Computed values

When the surface reaction CH$_3$CNHCH$_2$_ads → CH$_3$CNHCH_ads + H_ads on single-crystal Rh(111) is calculated with rev-vdW-DF2 (remark: this method missed its lab check), the activation barrier relative to the adsorbed reactant is 0.45 eV.

When the reaction HMe-amd* → Me-amd* + H* on Al-terminated θ-CuAl2(001) (HMe-amd: N,N'-dimethylacetamidine, Me-amd: N,N'-dimethylacetamidinate) is calculated with RPBE//rev-vdW-DF2, the activation barrier relative to the adsorbed reactant is 0.77 eV and the transition-state energy referenced to the vapor-phase reactant is -0.01 eV.